B2NP (Pmma, No. 51) was studied in RPA@r²SCAN, where its E_form equals -0.26 eV per atom. CaPt3B (P4mm, No. 99) was studied in WC (remark: doubtful: it includes the strain energy of another functional's geometry), where its E_form equals -0.73 eV per atom. Mg4Pd6SnPb (C2/m, No. 12) was studied in PET-OMat-S (machine-learned potential), where its E_form equals -0.62 eV per atom. Within r²SCAN+SOC, Sc6Zn4CdSi (Cmmm) (remark: doubtful: it includes the strain energy of another functional's geometry) is found to have an E_form of -0.45 eV per atom. Within MS1, Mg2SnCdSe4 (C2/m, No. 12) (remark: doubtful: it includes the strain energy of another functional's geometry) is found to have an E_form of -0.82 eV per atom. YWN3 (P21/m, No. 11) was studied in MS2 (remark: doubtful: it includes the strain energy of another functional's geometry), where its E_form equals -1.01 eV per atom. Within SevenNet-l3i5 (machine-learned potential), Ge2SnSi3C6 (P1, No. 1) is found to have an E_form of 0.48 eV per atom. Within MACE-MPA-0 (machine-learned potential), Pb2Al2O5 (Immm, No. 71) is found to have an E_form of -1.96 eV per atom. LaInH6 (R-3m, No. 166) was studied in RPA@r²SCAN, where its E_form equals 0.08 eV per atom. Within r²SCAN-L, NbW4Co5 (P4/mmm, No. 123) is found to have an E_form of 0.26 eV per atom. Within GGA-PBEsol, Sr2Ni2As2N (C2/m) is found to have an E_form of -0.71 eV per atom. In2Ge3S3Te3 (R3m, No. 160) was studied in MACE-MPA-0 (machine-learned potential) (remark: doubtful: it includes the strain energy of another functional's geometry), where its E_form equals -0.21 eV per atom. Within PET-OMat-S (machine-learned potential), ZrCo2Ge3 (I4/mmm, No. 139) is found to have an E_form of -0.41 eV per atom. NbCo2Pt (Fm-3m, No. 225) was studied in r²SCAN, where its E_form equals -0.21 eV per atom. IrAu7 (Fm-3m, No. 225) was studied in HSE06, where its E_form equals 0.19 eV per atom. PbSn2MgTe4 (Pmm2, No. 25) was studied in PET-OMAD-S (machine-learned potential), where its E_form equals -0.42 eV per atom. Within r²SCAN-L, Sc2LiAgTe4 (Ima2, No. 46) (remark: doubtful: it includes the strain energy of another functional's geometry) is found to have an E_form of -1.07 eV per atom. Pd5Sn2 (P4/mmm) was studied in GGA-PBEsol, where its E_form equals -0.51 eV per atom. TiFeCo4 (F-43m) was studied in PET-OMat-S (machine-learned potential), where its E_form equals -0.15 eV per atom. Within HSE06, NbMo2Se4Te2 (P3m1, No. 156) (remark: doubtful: it includes the strain energy of another functional's geometry) is found to have an E_form of -0.67 eV per atom. FrAgCu2S2 (C2/m, No. 12) (C2/m ordered phase, 33% dissimilar pairs) was studied in PET-MAD-S 1.6 (machine-learned potential) (remark: doubtful: it relaxed to a cell whose proportions differ from the given one's by over 8%), where its E_form equals -0.56 eV per atom. LuPt5As (P4/mmm) was studied in r²SCAN, where its E_form equals -0.82 eV per atom. Within HSE06, ScHf3C2Te2 (P-3m1, No. 164) (P-3m1 ordered phase, 17% dissimilar pairs) (remark: doubtful: it includes the strain energy of another functional's geometry) is found to have an E_form of -1.01 eV per atom. Within WC, RuCoNiSi6 (Imm2, No. 44) (remark: doubtful: it includes the strain energy of another functional's geometry) is found to have an E_form of -0.45 eV per atom. Within PET-OMat-S (machine-learned potential), YNiAl4Ga2 (R-3m, No. 166) is found to have an E_form of -0.36 eV per atom. Cr7Al (I4/mmm) was studied in SOGGA (remark: doubtful: it includes the strain energy of another functional's geometry), where its E_form equals 0.00 eV per atom. Within OFR2, RhIrAl (Fmmm, No. 69) (remark: doubtful: it includes the strain energy of another functional's geometry) is found to have an E_form of -0.30 eV per atom. Sr3Mg3In2Ga (P-62m, No. 189) was studied in LDA, where its E_form equals -0.41 eV per atom. Y3Sc3Zn2N2 (R-3m, No. 166) was studied in PET-OMat-S (machine-learned potential), where its E_form equals -0.89 eV per atom. Within GAM, Ni3Fe4 (I4/mmm) (remark: doubtful: it includes the strain energy of another functional's geometry) is found to have an E_form of 0.02 eV per atom. anatase-type zirconia was studied in MACE-MPA-0 (machine-learned potential), where its E_form equals -3.51 eV per atom. In the lab, ZrO2 (baddeleyite, P21/c) shows a formation enthalpy of -1097.5 kJ/mol (298.15 K). Within r²SCAN, Sr2Li2CoO2Se2 (I4/mmm) (remark: doubtful: it includes the strain energy of another functional's geometry) is found to have an E_form of -1.91 eV per atom.